G0W0@r²SCAN, before the exciton run on SiNCl (Pca21) finished: calculated band gap by G0W0, before the exciton = 8.29 eV